* TiMo3S6Te2 (space group P3m1), -1.5% biaxial strain in the (0001) plane: LDA volume 18.5 Å³ per atom
* InAgSe₂ (space group No. 10), keeping the YAgSe₂ lattice: vdW-DF2 calculated band gap 0.00 eV [experiment: unstrained InAgSe2 (chalcopyrite, I-42d): band gap = 1.24 eV (direct)]